Simulation summary

Q: What does HSE06 give for YGaO2Te (P4mm, no. 99)?
A: The VRH shear modulus G is 49.35 GPa, the E_Hill is 127.0 GPa, the second-order elastic constant C11 is 176.6 GPa, the second-order elastic constant C12 is 84.63 GPa, the second-order elastic constant C13 is 49.72 GPa and the second-order elastic constant C33 is 174.5 GPa.

Q: What does PBEsol give for Be2Cd2SeS3 (Pm, no. 6)?
A: The VRH shear modulus G is 31.32 GPa, the E_Hill is 81.79 GPa, the Poisson's ratio (Voigt–Reuss–Hill average) is 0.306, the speed of sound (longitudinal, polycrystalline) is 5.013 km/s and the polycrystalline transverse sound velocity is 2.652 km/s.

Q: What does PET-MAD-S 1.6 (machine-learned potential) give for Tl6Si5 (thallium silicide) (R-3c, no. 167)?
A: The VRH shear modulus G is 15.72 GPa, the E_Hill is 42.37 GPa, the second-order elastic constant C11 is 64.78 GPa, the second-order elastic constant C12 is 35.63 GPa, the second-order elastic constant C13 is 35.37 GPa and the second-order elastic constant C33 is 74.90 GPa.

Task: estimate the PBEsol result for MgAg2SiS4 (I-42m, no. 121).
Answer: VRH shear modulus G 17.89 GPa, E_Hill 49.33 GPa, second-order elastic constant C11 83.88 GPa, second-order elastic constant C12 61.10 GPa and second-order elastic constant C13 59.09 GPa

Task: estimate the PET-OMAD-S (machine-learned potential) result for Sr2Ge (Fm-3m).
Answer: VRH shear modulus G 12.26 GPa, E_Hill 31.41 GPa, second-order elastic constant C11 53.62 GPa, second-order elastic constant C12 9.07 GPa, second-order elastic constant C44 8.03 GPa and maximum phonon frequency at Γ (simulation cell) 133.1 cm-1

Task: estimate the PET-OMAD-S (machine-learned potential) result for CsKLi2Sn2S4 (Cm, no. 8).
Answer: VRH shear modulus G 9.38 GPa, E_Hill 23.89 GPa, maximum phonon frequency at Γ (simulation cell) 454.1 cm-1, Poisson's ratio (Voigt–Reuss–Hill average) 0.274, speed of sound (longitudinal, polycrystalline) 2.974 km/s and polycrystalline transverse sound velocity 1.659 km/s

Q: What does SevenNet-l3i5 (machine-learned potential) give for MgNiP (magnesium nickel phosphide) (P-6m2, no. 187)?
A: The VRH shear modulus G is 26.16 GPa, the E_Hill is 70.25 GPa, the second-order elastic constant C11 is 189.5 GPa, the second-order elastic constant C12 is 126.6 GPa, the second-order elastic constant C13 is 48.42 GPa and the second-order elastic constant C33 is 51.44 GPa.

Q: What does PET-MAD-S 1.6 (machine-learned potential) give for Sc6AsPS4 (C2/m, no. 12)?
A: The VRH shear modulus G is 57.95 GPa, the E_Hill is 143.4 GPa, the maximum phonon frequency at Γ (simulation cell) is 333.7 cm-1, the formation energy referenced to the P-3m1 phases of Sc3AsS2 and Sc3PS2 is 0.765 meV/atom, the Poisson's ratio (Voigt–Reuss–Hill average) is 0.237 and the speed of sound (longitudinal, polycrystalline) is 6.654 km/s.

Q: What does PBEsol give for SrMgS2O8 (R-3, no. 148)?
A: The VRH shear modulus G is 37.64 GPa, the E_Hill is 93.40 GPa, the second-order elastic constant C11 is 125.0 GPa, the second-order elastic constant C12 is 39.53 GPa and the second-order elastic constant C13 is 37.08 GPa.

Q: What does PET-MAD-S 1.6+D3(BJ) (machine-learned potential) give for YLuAt6 (Amm2, no. 38)?
A: The VRH shear modulus G is 6.79 GPa, the E_Hill is 17.07 GPa, the maximum phonon frequency at Γ (simulation cell) is 148.6 cm-1, the formation energy referenced to the Cmcm phases of LuAt3 and YAt3 is 1.835 meV/atom and the Poisson's ratio (Voigt–Reuss–Hill average) is 0.257.

Q: What does PET-OMAD-S (machine-learned potential) give for Heusler ScCu2In?
A: The VRH shear modulus G is 46.33 GPa, the E_Hill is 120.6 GPa, the second-order elastic constant C11 is 132.5 GPa, the second-order elastic constant C12 is 85.58 GPa, the second-order elastic constant C44 is 72.90 GPa and the Poisson's ratio (Voigt–Reuss–Hill average) is 0.301.

Task: estimate the PBEsol result for In5AlSb3As3 (P3m1, no. 156).
Answer: VRH shear modulus G 23.28 GPa, E_Hill 60.38 GPa, second-order elastic constant C11 83.65 GPa, second-order elastic constant C12 34.19 GPa, second-order elastic constant C13 28.81 GPa and second-order elastic constant C33 94.60 GPa

Task: estimate the PET-OMat-S (machine-learned potential) result for half-Heusler TiPdGe.
Answer: VRH shear modulus G 55.38 GPa, E_Hill 146.2 GPa, second-order elastic constant C11 181.4 GPa, second-order elastic constant C12 111.8 GPa, second-order elastic constant C44 75.59 GPa and Poisson's ratio (Voigt–Reuss–Hill average) 0.320

Task: estimate the PET-MAD-S 1.6+D3(BJ) (machine-learned potential) result for Se2F (C2/m).
Answer: VRH shear modulus G 10.86 GPa, E_Hill 29.00 GPa and Poisson's ratio (Voigt–Reuss–Hill average) 0.335

Task: estimate the PBEsol result for CsSr2SbO (P4/mmm, no. 123).
Answer: VRH shear modulus G 22.40 GPa, E_Hill 56.71 GPa, second-order elastic constant C11 68.71 GPa, second-order elastic constant C12 42.92 GPa, second-order elastic constant C13 12.79 GPa and second-order elastic constant C33 89.21 GPa

Q: What does PET-MAD-S 1.6+D3(BJ) (machine-learned potential) give for Ba2SrS3 (P-3m1)?
A: The VRH shear modulus G is 29.99 GPa, the E_Hill is 74.72 GPa, the second-order elastic constant C11 is 85.84 GPa, the second-order elastic constant C12 is 26.29 GPa, the second-order elastic constant C13 is 34.24 GPa and the second-order elastic constant C33 is 79.91 GPa.

Q: What does MACE-MPA-0 (machine-learned potential) give for YInO3 (yttrium indium oxide) (R3c, no. 161)?
A: The VRH shear modulus G is 57.42 GPa, the E_Hill is 152.2 GPa, the maximum phonon frequency at Γ (simulation cell) is 567.3 cm-1, the formation energy referenced to the R-3c phases of In2O3 and Y2O3 is 12.86 meV/atom, the Poisson's ratio (Voigt–Reuss–Hill average) is 0.325 and the speed of sound (longitudinal, polycrystalline) is 6.119 km/s.

Q: What does PBEsol give for AgHg2BSe4 (I-4, no. 82)?
A: The VRH shear modulus G is 18.47 GPa, the E_Hill is 50.52 GPa, the second-order elastic constant C11 is 80.47 GPa, the second-order elastic constant C12 is 55.06 GPa, the second-order elastic constant C13 is 55.47 GPa and the second-order elastic constant C33 is 78.34 GPa.

Task: estimate the PET-OMat-S (machine-learned potential) result for Hg4SSeTe2 (Amm2, no. 38).
Answer: VRH shear modulus G 12.87 GPa, E_Hill 34.72 GPa, Poisson's ratio (Voigt–Reuss–Hill average) 0.349, speed of sound (longitudinal, polycrystalline) 2.738 km/s, polycrystalline transverse sound velocity 1.319 km/s and θD from elastic constants 137.9 K

Task: estimate the SevenNet-0 (machine-learned potential) result for WTiNb2C4 (tungsten titanium niobium carbide) (Pmm2, no. 25).
Answer: VRH shear modulus G 125.2 GPa, E_Hill 328.4 GPa, Poisson's ratio (Voigt–Reuss–Hill average) 0.311, speed of sound (longitudinal, polycrystalline) 7.260 km/s, polycrystalline transverse sound velocity 3.801 km/s and θD from elastic constants 566.7 K

Q: What does SevenNet-l3i5 (machine-learned potential) give for La2AsTe (R-3m)?
A: The VRH shear modulus G is 24.42 GPa, the E_Hill is 63.90 GPa, the second-order elastic constant C11 is 88.30 GPa, the second-order elastic constant C12 is 33.70 GPa, the second-order elastic constant C13 is 45.45 GPa and the second-order elastic constant C33 is 73.94 GPa.

Q: What does PET-OMat-S (machine-learned potential) give for Zr2Ni2GaSb (zirconium nickel gallium antimonide) (I-42d, no. 122)?
A: The VRH shear modulus G is 70.50 GPa, the E_Hill is 177.2 GPa, the second-order elastic constant C11 is 235.6 GPa, the second-order elastic constant C12 is 67.00 GPa, the second-order elastic constant C13 is 64.56 GPa and the second-order elastic constant C33 is 228.7 GPa.

Task: estimate the PET-OMat-S (machine-learned potential) result for Ti3ZnC (P63/mmc).
Answer: VRH shear modulus G 64.01 GPa, E_Hill 161.9 GPa, second-order elastic constant C11 234.0 GPa, second-order elastic constant C12 60.97 GPa, second-order elastic constant C13 72.69 GPa and second-order elastic constant C33 163.1 GPa

Task: estimate the PET-OMat-S (machine-learned potential) result for intermetallic HfZrMoRh (P4mm, no. 99).
Answer: VRH shear modulus G 50.13 GPa, E_Hill 136.2 GPa, second-order elastic constant C11 230.9 GPa, second-order elastic constant C12 146.4 GPa, second-order elastic constant C13 104.6 GPa and second-order elastic constant C33 267.1 GPa